First-principles data

formula & space group & theory & formation energy [eV per atom] \\
\hline
Co$_2$F$_8$Ni & P1 & r²SCAN+U & -2.1 \\
BaIn$_4$Sr & P$\bar{6}$m2 & DFT-r2SCAN & -0.6 \\
MgS$_4$Sc$_2$ & Cmcm & DFT-r2SCAN & -2.0 \\
Fe$_2$H$_3$KMn$_3$O$_{11}$ & Cmc2$_1$ & r²SCAN+U & -1.7 \\
CaF$_2$OPt & Pmm2 & DFT-r2SCAN & -2.6 \\
YPdRuO5 & P2/m & DFT-r2SCAN & -1.8 \\
AlCu$_3$LaO$_{12}$Tc$_3$ & P2/c & r²SCAN+U & -2.0 \\
Co$_4$CrSi$_4$Ti$_3$ & P$\bar{6}$2m & DFT-r2SCAN & -0.6 \\
N$_4$Y$_5$ & C2/m & DFT-r2SCAN & -1.7 \\
CaPb(CO3)2 & P-1 & DFT-r2SCAN & -2.0 \\
TeO & P21 & r²SCAN+rVV10 & -0.8 \\
NiZr2O5 & P21/c & r²SCAN+U & -3.1 \\